First-principles data

1. Fe4RhGe (P4/mmm), j: 1.1, double counting: fixed, bands: r2scan, kelvin: 600: r2SCAN+DMFT at 600 K with J = 1.1 eV and a fixed double counting relative resistivity variation (assumed scattering rate 1/τ → 0.1/τ) 3 %, paramagnetic PF (DMFT, 600 K) 0.3 μW/(cm K²), electronic thermal conductivity κe in the paramagnetic state at 600 K from DMFT 11.2 W m-1 K-1
2. WFeB (Pnma), j: 1.1, double counting: fixed, bands: r2scan, kelvin: 600: r2SCAN+DMFT at 600 K with J = 1.1 eV and a fixed double counting relative resistivity variation (assumed scattering rate 1/τ → 0.1/τ) 18 %, electronic thermal conductivity κe in the paramagnetic state at 600 K from DMFT 12.5 W m-1 K-1
3. Fe2CoB2 (P4/mbm), j: 1.05, double counting: fixed, bands: r2scan, kelvin: 600: r2SCAN+DMFT at 600 K with J = 1.05 eV and a fixed double counting relative resistivity variation (assumed scattering rate 1/τ → 0.1/τ) 10 %, electronic thermal conductivity κe in the paramagnetic state at 600 K from DMFT 12.9 W m-1 K-1
4. Fe13Rh3 (P4/mmm): r2SCAN+DMFT at 600 K with a fixed double counting relative resistivity variation (assumed scattering rate 1/τ → 0.1/τ) 9 %, paramagnetic PF (DMFT, 600 K) 0.0 μW/(cm K²), electronic thermal conductivity κe in the paramagnetic state at 600 K from DMFT 19.3 W m-1 K-1
5. NaRuO2 (C2/m), u: 1.0, j: 0.1, double counting: following, bands: r2scan, kelvin: 1300: r2SCAN+DMFT at 1300 K with U = 1 eV and J = 0.1 eV relative resistivity variation (assumed scattering rate 1/τ → 0.1/τ) 62 %
6. Fe5Ga2Si (R-3m), double counting: fixed, bands: r2scan, kelvin: 600: r2SCAN+DMFT at 600 K with a fixed double counting relative resistivity variation (assumed scattering rate 1/τ → 0.1/τ) 44 %, electronic thermal conductivity κe in the paramagnetic state at 600 K from DMFT 8.5 W m-1 K-1
7. Mn6RuRh (P4/mmm), j: 0.58, double counting: fixed, bands: r2scan, kelvin: 600: r2SCAN+DMFT at 600 K with J = 0.58 eV and a fixed double counting relative resistivity variation (assumed scattering rate 1/τ → 0.1/τ) 27 %, electronic thermal conductivity κe in the paramagnetic state at 600 K from DMFT 31.3 W m-1 K-1
8. Co2FeAl (Fm-3m): r2SCAN+DMFT at 600 K with a fixed double counting relative resistivity variation (assumed scattering rate 1/τ → 0.1/τ) 6 %, paramagnetic PF (DMFT, 600 K) 2.8 μW/(cm K²), electronic thermal conductivity κe in the paramagnetic state at 600 K from DMFT 8.8 W m-1 K-1